Simulation summary

Within r2SCAN, a Zn atom (bonded to 4 O; 3.87 Å from the defect) at an O vacancy (charge +2; the missing O was bonded to 1 In and 3 Zn; nearest metals Zn at 2.2 Å, In at 2.3 Å, Zn at 2.3 Å, Zn at 2.5 Å and Zn at 3.3 Å) in amorphous In-Zn-O with In:Zn = 1:5 (remark: such values missed their lab check; a learned potential made the glass) is found to have a ⁶⁷Zn NMR quadrupolar coupling parameter C_Q of 23.8 MHz and an EFG tensor asymmetry of 0.69.
Within LAK on r²SCAN geometries, a Zn atom (bonded to 5 O; 3.70 Å from the defect) at an O vacancy (charge +2; the missing O was bonded to 1 Ga and 2 Zn; nearest metals Zn at 2.3 Å, Zn at 2.4 Å, Ga at 2.5 Å, Zn at 2.9 Å and Ga at 3.0 Å) in amorphous indium gallium zinc oxide with an atomic ratio of In:Ga:Zn = 1:3:6 (remark: such values missed their lab check; a learned potential made the glass) is found to have a ⁶⁷Zn NMR quadrupolar coupling parameter C_Q of 14.5 MHz.
Within r2SCAN, a Zn atom (bonded to 4 O at 1.90 to 2.02 Å) in amorphous In-Zn-O with In:Zn = 1:2 (defect-free, quenched sample 3) (remark: such values missed their lab check; a learned potential made the glass) is found to have a ⁶⁷Zn NMR quadrupolar coupling parameter C_Q of -10.5 MHz and an EFG tensor asymmetry of 0.44.
A Zn atom (bonded to 4 O at 1.90 to 2.10 Å) in amorphous indium gallium zinc oxide with an atomic ratio of In:Ga:Zn = 2:1:3 (defect-free, quenched sample 3) was studied in r2SCAN (remark: such values missed their lab check; a learned potential made the glass), where its ⁶⁷Zn NMR quadrupolar coupling parameter C_Q equals 30.4 MHz and its EFG tensor asymmetry equals 0.25.
A Zn atom (bonded to 5 O at 1.95 to 2.32 Å) in amorphous indium gallium zinc oxide with an atomic ratio of In:Ga:Zn = 1:3:2 (defect-free, quenched sample 6) was studied in r2SCAN (remark: such values missed their lab check; a learned potential made the glass), where its ⁶⁷Zn NMR quadrupolar coupling parameter C_Q equals -22.6 MHz and its EFG tensor asymmetry equals 0.33.
Within HSE06 on r²SCAN geometries, a Zn atom (bonded to 4 O; 2.64 Å from the defect) at interstitial H (charge +1; as a hydroxyl; nearest metals Zn at 2.6 Å, Zn at 2.6 Å, Zn at 2.7 Å, Zn at 3.1 Å and Ga at 3.4 Å) in amorphous Ga-Zn oxide (Ga:Zn = 1:5) (remark: such values missed their lab check; a learned potential made the glass; includes a lasting rearrangement of the glass) is found to have a ⁶⁷Zn NMR quadrupolar coupling parameter C_Q of 29.3 MHz.
Within r2SCAN, a Zn atom (bonded to 4 O; 3.58 Å from the defect) at interstitial H (charge -1; as H on metal; nearest metals Zn at 1.6 Å, Ga at 1.9 Å, Ga at 2.9 Å, Ga at 2.9 Å and Ga at 3.0 Å) in amorphous Ga-Zn oxide (Ga:Zn = 2:1) (remark: such values missed their lab check; a learned potential made the glass; usually not the lowest form at this charge) is found to have a ⁶⁷Zn NMR quadrupolar coupling parameter C_Q of 32.7 MHz and an EFG tensor asymmetry of 0.19.
A Zn atom (bonded to 4 O; 2.54 Å from the defect) at interstitial H (charge -1; as a hydroxyl; nearest metals Ga at 2.4 Å, Ga at 2.5 Å, Zn at 2.5 Å, In at 2.7 Å and In at 2.7 Å) in amorphous indium gallium zinc oxide with an atomic ratio of In:Ga:Zn = 3:2:1 was studied in LAK on r²SCAN geometries (remark: such values missed their lab check; a learned potential made the glass; it may ionize in a larger cell; metals trap two of the electrons, and in HSE06 such forms are almost never as stable as charge +1), where its ⁶⁷Zn NMR quadrupolar coupling parameter C_Q equals 24.7 MHz.
Within HSE06 on r²SCAN geometries, a Zn atom (bonded to 4 O; 2.20 Å from the defect) at an O vacancy (charge +2; the missing O was bonded to 4 Zn; nearest metals Zn at 2.2 Å, Zn at 2.6 Å, Zn at 2.8 Å, Ga at 3.1 Å and Zn at 3.3 Å) in amorphous Ga-Zn-O with Ga:Zn = 1:2 (remark: such values missed their lab check; a learned potential made the glass; includes a lasting rearrangement of the glass) is found to have a ⁶⁷Zn NMR quadrupolar coupling parameter C_Q of -22.3 MHz.
A Zn atom (bonded to 4 O; 2.93 Å from the defect) at an O vacancy holding one H (charge -1; as H on metal; the missing O was bonded to 3 In; nearest metals In at 1.8 Å, In at 2.3 Å, In at 2.5 Å, Zn at 2.9 Å and Ga at 3.0 Å) in amorphous indium gallium zinc oxide with an atomic ratio of In:Ga:Zn = 2:3:1 was studied in r2SCAN (remark: such values missed their lab check; a learned potential made the glass; metals trap two of the electrons, and in HSE06 such forms are almost never as stable as charge +1), where its ⁶⁷Zn NMR quadrupolar coupling parameter C_Q equals 29.2 MHz and its EFG tensor asymmetry equals 0.89.
A Zn atom (bonded to 4 O; 2.28 Å from the defect) at an O vacancy holding two H (charge +2; as one H on metal and a hydroxyl; the missing O was bonded to 2 Ga and 1 Zn; nearest metals Ga at 1.7 Å, Ga at 1.9 Å, Zn at 2.3 Å, Zn at 2.7 Å and Ga at 3.4 Å) in amorphous Ga-Zn-O with Ga:Zn = 1:1 was studied in HSE06 on r²SCAN geometries (remark: such values missed their lab check; a learned potential made the glass), where its ⁶⁷Zn NMR quadrupolar coupling parameter C_Q equals 30.4 MHz.
A Zn atom (neighbours O at 1.88, 1.91 and 2.01 Å; H at 1.93 Å; nearest metal In at 3.14 Å; 1.93 Å from the defect) at an O vacancy holding one H (charge +1; as H on metal; the missing O was bonded to 3 In and 1 Zn; nearest metals Zn at 2.0 Å, In at 2.1 Å, In at 2.2 Å, In at 2.8 Å and In at 3.5 Å) in amorphous In-Zn-O with In:Zn = 2:1 was studied in LAK on r²SCAN geometries (remark: such values missed their lab check; a learned potential made the glass; the sign means little, as η is near 1), where its ⁶⁷Zn NMR quadrupolar coupling parameter C_Q equals 34.4 MHz and its EFG tensor asymmetry equals 0.93.
Within r2SCAN, a Zn atom (bonded to 3 O; to 4 O without the defect; 1.85 Å from the defect) at an O vacancy with one H 2.3 Å away (charge -1; as H on metal; the missing O was bonded to 1 In and 3 Zn; the metals nearest to the vacant site are In at 1.5 Å, Zn at 1.7 Å, Zn at 1.9 Å, Zn at 2.4 Å and Zn at 3.4 Å) in amorphous In-Zn-O with In:Zn = 1:1 (remark: such values missed their lab check; a learned potential made the glass; it may ionize in a larger cell; metals trap two of the electrons, and in HSE06 such forms are almost never as stable as charge +1) is found to have a ⁶⁷Zn NMR quadrupolar coupling parameter C_Q of 22.0 MHz and an EFG tensor asymmetry of 0.02.
A Zn atom (bonded to 4 O; 3.78 Å from the defect) at an O vacancy holding one H (charge -1; as H on metal; the missing O was bonded to 1 In, 1 Ga and 2 Zn; nearest metals Ga at 1.5 Å, Zn at 1.9 Å, In at 2.0 Å, Zn at 2.7 Å and Zn at 2.8 Å) in amorphous indium gallium zinc oxide with an atomic ratio of In:Ga:Zn = 5:1:6 was studied in HSE06 on r²SCAN geometries (remark: such values missed their lab check; a learned potential made the glass; it may ionize in a larger cell; metals trap two of the electrons, and in HSE06 such forms are almost never as stable as charge +1), where its ⁶⁷Zn NMR quadrupolar coupling parameter C_Q equals -19.9 MHz.
Within HSE06 on r²SCAN geometries, a Zn atom (bonded to 4 O; 3.94 Å from the defect) at an O vacancy holding one H (charge +1; as H on metal; the missing O was bonded to 1 Ga and 2 Zn; nearest metals Ga at 1.9 Å, Zn at 1.9 Å, Zn at 2.5 Å, Ga at 3.3 Å and Zn at 3.4 Å) in amorphous indium gallium zinc oxide with an atomic ratio of In:Ga:Zn = 1:1:2 (remark: such values missed their lab check; a learned potential made the glass) is found to have a ⁶⁷Zn NMR quadrupolar coupling parameter C_Q of -27.8 MHz.
Within LAK on r²SCAN geometries, a Zn atom (bonded to 4 O; 2.43 Å from the defect) at interstitial H (charge +1; as a hydroxyl; nearest metals Zn at 2.4 Å, In at 2.5 Å, Zn at 2.5 Å, In at 2.6 Å and Zn at 2.7 Å) in amorphous indium gallium zinc oxide with an atomic ratio of In:Ga:Zn = 1:1:4 (remark: such values missed their lab check; a learned potential made the glass; includes a lasting rearrangement of the glass) is found to have a ⁶⁷Zn NMR quadrupolar coupling parameter C_Q of 22.8 MHz.
A Zn atom (bonded to 3 O and 1 H; to 3 O without the defect; 1.68 Å from the defect) at two interstitial H from a split H2 (charge 0; as one H on metal and a hydroxyl; the metals nearest to either H are Zn at 1.7 Å, Zn at 1.7 Å, Zn at 2.3 Å, Ga at 2.4 Å and Ga at 2.6 Å) in InGaZnO4 (amorphous, low density, 5.53 g/cm³) was studied in LAK on r²SCAN geometries (remark: such values missed their lab check; a learned potential made the glass), where its ⁶⁷Zn NMR quadrupolar coupling parameter C_Q equals -10.5 MHz.
A Zn atom (bonded to 4 O; 3.00 Å from the defect) at interstitial H (charge -1; as H on metal; nearest metals Zn at 1.6 Å, Zn at 1.7 Å, In at 3.0 Å, Zn at 3.0 Å and In at 3.1 Å) in amorphous In-Zn-O with In:Zn = 1:3 was studied in LAK on r²SCAN geometries (remark: such values missed their lab check; a learned potential made the glass; the structure isn't a minimum in HSE06; usually not the lowest form at this charge), where its ⁶⁷Zn NMR quadrupolar coupling parameter C_Q equals 20.6 MHz.